Computed values

We ran HSE06 on Mg4CuSe5 (space group #71) (remark: doubtful: it includes the strain energy of another functional's geometry) and found that its enthalpy of formation is -1.08 eV per atom.

We ran SevenNet-0+D3(BJ) (machine-learned potential) on Sr3TaN3 (space group #63) and found that its lowest optical-branch frequency at the BZ center (negative for an imaginary mode) is 24.89 cm-1.

We ran MACE-MPA-0 (machine-learned potential) on Co2PdSe4 (space group P1) (P1 order) and found that its bulk modulus K is 75 GPa.

When TaNbInC (space group #164) is calculated with PBEsol, the lattice parameter a is 3.148 Å, the cell length c is 14.34 Å, the crystal density is 10.81 g/cm^3 and the mean NN distance is 2.380 Å.

We ran rVV10 on CH2ClI (space group #33) and found that its electron effective mass is 1.21 m_e.

We ran LDA on Sc2Si4O11 (space group #2) (remark: doubtful: it includes the strain energy of another functional's geometry) and found that its enthalpy of formation is -3.29 eV per atom.

We ran CHGNet 0.3.0 (machine-learned potential) on TiMnFePt (space group Pmmm) (-1.2% uniaxial strain along [001]) and found that its energy relative to the unstrained structure is 0.612 meV atom⁻¹ and its uniaxial stress (+ tensile, − compressive) is -1.103 GPa.

When FeBi2F8 (space group #12) (biaxially strained by +1.5% in the (001) plane) is calculated with LDA, the net magnetization is 0.36 μB/atom.

We ran PBEsol+SOC on La3Mn2N3P2 (space group #139) and found that its net magnetization is 0.34 μB/atom.

We ran HSE06+D3 on C6H5FN2O2 (space group #14) and found that its computed direct gap Eg,dir is 3.743 eV.

We ran PBEsol on ZrSiC2 (space group #186) and found that its enthalpy of formation is 0.02 eV per atom.

When CaIn2Sb (space group P4/mmm) is calculated with rev-vdW-DF2, the V/N is 27.0 Å3/atom.

When La2FeIr4Sn3 (space group #115) is calculated with r²SCAN, the lowest optical-branch frequency at the BZ center (negative for an imaginary mode) is 41.07 cm-1.

We ran MACE-MPA-0 (machine-learned potential) on ScZn4As2 (space group P42/mnm) and found that its enthalpy of formation is -0.14 eV per atom.

When CsRbCdNiF6 (space group #216) (ferromagnetic) is calculated with PBEsol, the V/N is 15.5 Å3/atom.

When ScTaO4 (space group #4) (shear strain of +1.5% between the [100] and [010] directions) is calculated with CHGNet 0.3.0 (machine-learned potential), the energy relative to the unstrained structure is 0.743 meV atom⁻¹ and the shear component of the stress tensor is 1.431 GPa.

We ran LAK on Ti2Pd3NiGe3 (space group Amm2) and found that its computed electronic band gap is 0.00 eV.

When HfMnCoSn (space group #216) (in the TiMnCoSn lattice) is calculated with r2SCAN+SOC (remark: doubtful: the run may have ended in a false, metastable or unconverged electronic or spin state), the net magnetization is 0.90 μB/atom.

We ran PBEsol on SrCuSb (space group P4/nmm) (on the lattice of SrCuBi) and found that its computed electronic band gap is 0.00 eV.

When LiOsP2O6 (space group #160) is calculated with TASK, the net magnetization is 0.30 μB/atom.

We ran PBEsol on Rb2CaBr4 (space group #139) and found that its Debye temperature from elastic constants is 146.9 K.

When NiRuF6 (space group #149) is calculated with r²SCAN, the crystal density is 4.916 g/cm^3, the mean NN distance is 1.942 Å, the lattice parameter a is 4.814 Å, the cell length c is 4.607 Å and the average of the 6 shortest interatomic distances from the Ru site is 1.935 Å.

We ran GFN1-xTB (tight binding) on GaAl3PAs3 (space group #156) and found that its V/N is 22.0 Å3/atom.

When Au2Cu3NiIn2 (space group #38) is calculated with MACE-MPA-0 (machine-learned potential), the V/N is 15.9 Å3/atom.